lanthanum uranium arsenide (LaU₃As₄) (Pm3̄m, #221) was studied in DFT-r2SCAN, where its volume per atom equals 27.1 Å^3/atom.
A neutral vanadium antisite on the In site in V₆MnIn intermetallic (Pm3̄, #200) (supercell size: 32 atoms, reference: pure elements) was studied in DFT-HSE06 (remark: doubtful: it includes the strain energy of another functional's geometry), where its E_f equals -1.11 eV.
Within DFT-PBEsol, beryllium antimonide (BeSb₂) (C2/c, #15) is found to have a G_VRH of 33.90 GPa, an E_VRH of 84.63 GPa and a Poisson's ratio νH in the Hill approximation of 0.248.
CsAcCl4 (Fd-3m) was studied in DFT-PBEsol (remark: doubtful), where its hole effective mass (harmonic mean over directions) equals 2.794 m_0.
Within PET-OMat-S (machine-learned potential), Li substituting for Ga (5-fold site) in La2Au4ZnGa3 (P-4m2) (1 in 12) is found to have an energy of substitution of 0.35 eV.
A Be substitutional on Al in RuAl₂ intermetallic (I4/mmm, #139) (1 out of 18) was studied in DFT-r2SCAN, where its energy of substitution equals 0.87 eV.
Within DFT-r2SCAN, a neutral In vacancy defect in cobalt indium oxide (Co₃In₂O₈) (C2/m, #12) (26 atoms/cell) is found to have a DOS within ~0.4 eV of EF of 0.335 states/eV per atom, a spin polarization P close to the Fermi level of -71.78 %, a net μ_spin per cell of 5 μ_B and a largest local magnetic moment (spin contribution) of 0.620 μ_B.
A Sb substitutional on S (site 3 of 4) in silver sulfide (AgS₂) (Cc, #9) (1 out of 32) was studied in DFT-r2SCAN, where its a equals 6.398 Å, its unit cell dimension b equals 11.15 Å, its lattice constant c equals 7.903 Å, its mean dopant–nearest-neighbour distance equals 2.516 Å and its atomic volume change ΔΩ/Ω0 equals 0.229 %.
Within DFT (LDA), a Si substitutional on O in tetragonal barium peroxide (1 out of 16) (remark: doubtful: it includes the strain energy of another functional's geometry) is found to have an energy of substitution of 4.92 eV.
Within DFT-HSE06, a neutral Sb vacancy defect (site 1 of 3) in strontium platinum nickel antimonide (Sr₂PtNi₃Sb₄) (P4̄m2, #115) (supercell size: 30 atoms, reference: pure elements) (remark: doubtful: it includes the strain energy of another functional's geometry) is found to have an E_f of 1.44 eV.
Neutral interstitial Si in Pd1 Sb4 Si2 Ti8 (C2, #5) (supercell size: 30 atoms, reference: pure elements) was studied in MACE-MPA-0 (machine-learned potential), where its E_f equals 1.57 eV.
Within EAM (force field), CoCu₅Pd₃ intermetallic (Imm2, #44) is found to have a volume per atom of 12.9 Å^3/atom.
Within DFT-PBEsol, Ga2 In3 Rh8 Ti2 Zn1 (I4/mmm, #139) is found to have an E_form of -0.63 eV per atom.
Within DFT-HSE06, a thin film exposing the (010) face of barium strontium iron oxide (BaSr₂FeO₅) (~12 Å thick, indexed on the ordered crystal's axes, outermost O replaced by S) (remark: doubtful) is found to have an electron affinity χ of 3.65 eV.
Within rVV10, Ge1 S3 Si1 (P2₁/c, #14) is found to have an E_form of -0.62 eV per atom.
ordered Mg₀.₄Zn₀.₆S₀.₂Te₀.₈ (R3m, #160) was studied in DFT-PBEsol, where its volume per atom equals 27.8 Å^3/atom.